AsGa$_3$Se$_2$Te in Cm, (20$\bar{1}$) slab by r2SCAN+rVV10 (remark: may be polar) → surface formation energy 0.6 J/m²
CdNa in Fd$\bar{3}$m, (100) slab by DFT (r2SCAN) → surface formation energy 0.5 J/m²
O$_5$Sc$_2$Te in P2$_1$/c, (11$\bar{1}$) slab by DFT (r2SCAN) → surface formation energy 0.8 J/m²
B2 ScZn in Pm$\bar{3}$m, (110) slab by r2SCAN+rVV10 → surface formation energy 1.6 J/m²
GeSi$_3$Ti$_2$ in C222$_1$, (001) slab by DFT-PBEsol → surface formation energy 2.0 J/m²
BrCl$_2$K$_3$ in P$\bar{3}$m1, (10$\bar{1}$1) slab by DFT (r2SCAN) → surface formation energy 0.2 J/m²
CsMo$_2$O$_8$Y in P2/c, (100) slab by DFT (r2SCAN) → surface formation energy 0.2 J/m²
Mg$_7$MnO$_{32}$Sc$_{16}$ in P$\bar{4}$3m, (100) slab by DFT (r2SCAN) → surface formation energy 1.3 J/m²